DFT results

| compound | system | method | remark | result |
|---|---|---|---|---|
| OH/H-terminated Si(100)-(2×1) (one of each per dimer, all OH on the same side of the dimer row) | MoO2Cl2 adsorbed, 1.18 nm² supercell, gas pressure 10 Pa | transition-state theory on r2SCAN+rVV10 | not checked against measurements | log10 θ_mol,eq (fractional, non-reactive) at 250 °C -5.8 |
| Se + Ag system (two neutral atoms in free space) | lowest electronic state found, relative to the separated-atom limit | scalar-relativistic LDA | not checked against measurements | two-body interaction energy at 2.2 Å separation -2.827 eV |
| the aqueous equilibrium [Cu(H2O)4]⁺ + C5HF6O2⁻ ⇌ [Cu(C5HF6O2)(H2O)2] + 2 H2O | ligand, in any protonation state: hexafluoroacetylacetonate | ωB97M-V/C-PCM//B3LYP-D4 with no outer waters | the same calculation in ωB97M-V/SMD missed its lab check | log₁₀ K_bind (25 °C) 5.4 |
| elementary step *Al(N(CH3)2) → *Al + *N(CH3)2 on the Al termination of Al3Ti(110) | - | optB88-vdW//rev-vdW-DF2 | the same calculation in rev-vdW-DF2 missed its lab check | barrier height from the adsorbed reactant to the transition state 0.63 eV |